First-principles data

r²SCAN+U run on BaU4O10 (I4/mmm) finished: nearest-neighbour bond length d(U–O) = 2.21 angstrom, nearest-neighbour bond length d(Ba–O) = 2.68 angstrom
r²SCAN+U run on terbium orthoferrite (Pnma) finished: nearest-neighbour bond length d(Fe–O) = 2.01 angstrom, nearest-neighbour bond length d(Tb–O) = 2.25 angstrom
r²SCAN+U run on Cs2NiPu3O12 (P-1) finished: nearest-neighbour bond length d(Pu–O) = 1.84 angstrom, nearest-neighbour bond length d(Ni–O) = 2.02 angstrom, nearest-neighbour bond length d(Cs–O) = 3.24 angstrom
r²SCAN+rVV10 run on C15H14F2N2Si (P-1) finished: nearest-neighbour bond length d(H–C) = 1.08 angstrom, N–N nearest-neighbor distance = 1.26 angstrom, C–C nearest-neighbor distance = 1.33 angstrom, nearest-neighbour bond length d(Si–F) = 1.61 angstrom
DFT-r2SCAN run on MgWRu2 (Fm-3m) finished: nearest-neighbour bond length d(Mg–Ru) = 2.66 angstrom, nearest-neighbour bond length d(W–Ru) = 2.66 angstrom
DFT-r2SCAN run on RbBa(NH2)3 (C2/c) finished: nearest-neighbour bond length d(N–H) = 1.02 angstrom, nearest-neighbour bond length d(Ba–N) = 2.79 angstrom, nearest-neighbour bond length d(Rb–N) = 3.03 angstrom
DFT-r2SCAN run on TiPdAuGa (F-43m) finished: nearest-neighbour bond length d(Pd–Ga) = 2.73 angstrom, nearest-neighbour bond length d(Ti–Au) = 2.73 angstrom, nearest-neighbour bond length d(Ti–Pd) = 2.73 angstrom
DFT-r2SCAN run on LaPdGeN (P4/nmm) finished: nearest-neighbour bond length d(Ge–N) = 1.89 angstrom, nearest-neighbour bond length d(La–N) = 2.37 angstrom, nearest-neighbour bond length d(Pd–Ge) = 2.48 angstrom